HfVSe3Te (space group Pm), on the lattice of HfTaSe3Te by rVV10 → DOS within ~0.4 eV of EF 0.556 states/eV per atom, spin polarization P close to the Fermi level 67.54 %, maximum spin magnetic moment on a single atom 1.391 μB
trigonal Al3B3N4Sb2 (space group P3m1, #156) by r2SCAN+rVV10 (remark: doubtful: the average over energy may be far from the value at the Fermi level itself, and can even change the other way) → DOS within ~0.4 eV of EF 0.126 states/eV per atom